DFT results

formula & system & method & remark & reaction barrier measured from the free molecule and the empty glass [eV] & activation energy relative to the molecule's lowest-energy state next to the bond [eV] \\
\hline
silicon oxycarbide (amorphous, 9 at% C, 0 at% H, model formula Si$_{42}$C$_{10}$O$_{64}$) & reaction Si-C + HCl → Si-Cl + H-C of one molecule with one Si-C bond, for one 1.88 Å bond picked to give a low-energy transition state, where C bonded to 4 Si (at 87°, 109° and 139° to the bond) is displaced from Si bonded to 2 O and 2 C & PBE0-D3(BJ) on r2SCAN+rVV10 geometries & barely checked against measurements; the glass is a bond-switching model; probably about 0.2 eV too low, to judge by coupled cluster on molecules & 1.49 & 1.92 \\